Computed values

compound	space group	case	functional	remark	result
the reaction C2H4* → 2 CH2* on Ru(10-11)	-	-	harmonic transition-state theory on r2SCAN+rVV10//rev-vdW-DF2	the same calculation in rev-vdW-DF2 missed its lab check on barriers	log10 of the forward rate constant in s⁻¹ (200 °C) 4.8; log10 of the forward rate constant in s⁻¹ (300 °C) 6.3; log10 of the forward rate constant in s⁻¹ (400 °C) 7.4; log10 of the backward rate constant in s⁻¹ (300 °C, per site at unit coverages) 1.3; log10 of the reaction probability per collision from the gas (300 °C) 0.0
Ge	Fd-3m	coherent (111) twin boundary	r2SCAN with an RPA correction	not checked against measurements	fault energy 29.4 mJ/m²
gas-phase reaction SnCl(OH)3 → SnCl(OH)2 + OH	-	-	a collision-limit estimate on ωB97M-V//PBE0-D3(BJ)	not checked against measurements	log10 of an upper bound on the high-pressure rate constant in s⁻¹ (200 °C) -22.4; log10 of an upper bound on the high-pressure rate constant in s⁻¹ (300 °C) -15.4; log10 of an upper bound on the high-pressure rate constant in s⁻¹ (400 °C) -10.5
complexation reaction [WCl5(H2O)] + Cl⁻ ⇌ [WCl6]⁻ + H2O in aqueous solution	-	-	ωB97M-V/SMD//B3LYP-D4 with no outer waters	this method missed its lab check; the method's mean absolute error on like measurements is 8.1 log units; a structure keeps a stray imaginary mode	log10 of the binding constant at 25 °C 10.7; standard Gibbs energy of reaction at 25 °C -61.2 kJ/mol
V_O defect in amorphous InGaZnO4 with a low density of 5.24 g/cm³	-	168-atom cell, configuration 8, Fermi energy at the conduction band edge, ½O2 reference	HSE06 (relaxed in HSE06)	a learned potential made the glass; not checked against measurements	lowest formation energy plus long-range migration barrier (charge +2) 4.32 eV
(La, Cl) co-doped anatase TiO2 (1 La_Ti + 1 Cl_O in 8 f.u.)	-	lowest-energy arrangement identified, unstressed, Cm, a ≤ b in the ideal anatase setting	LDA	not checked against measurements; the anatase cell is partly reconstructed; its symmetry isn't settled; includes local shifts around the defects	mean polar displacement of Ti along a 0.000 Å; mean polar displacement of Ti along b 0.091 Å; mean polar displacement of Ti along c 0.078 Å; ionic polarization from formal charges 26.7 μC/cm²
wurtzite GaN doped with 16.7% Sc on the cation sites	-	(0001)-oriented film at 0% biaxial strain, single Ga40Sc8N48 special quasirandom structure	LDA	not checked against measurements	static permittivity perpendicular to c (at fixed strain) 10.35; static permittivity along c (at fixed strain) 11.94
rock salt AlN with Mg on 25% of the cation sites and Ta on 12.5% of the cation sites	-	stress-free, one quasi-random Al30Mg12Ta6N48 cell	r2SCAN+rVV10	-	volume per cation site 18.12 Å³